First-principles data

With TASK, we obtain for H_i near the a-ZrO2/a-Al2O3 interface (within amorphous ZrO2, 4.2 Å off interface 2, attached to 1 O in charge state q = +1, to 2 Zr in charge state q = -2) (remark: one site in one model; a metastable level in HSE06; the H stays a proton, with its electrons on the stack's own atoms; the same calculation in HSE06 missed its lab check) an E_t − E_v (0/-1), a-ZrO2 of 2.09 eV.